Compound  Symmetry  System  Method  Result
MgAgZn$_2$  I$\bar{4}$m2, #119  -  MGGAC  computed energy gap 0.00 eV
VTiCN  R3m, #160  neutral C self-interstitial (C$_\text{i}$), supercell of 32 atoms  vdW-DF3-opt1  near-Fermi-level density of states (DOS, window half-width ≈ 0.4 eV) 0.439 states/eV per atom
Al2BAs3  Imm2  (010) surface, 17.1 Å film  WC  IP 4.61 eV
Hf$_2$CrN$_3$(0 0 1)  I4/mmm, #139  film 6.6 angstroms in thickness  MS-B86bl  work function φ 2.01 eV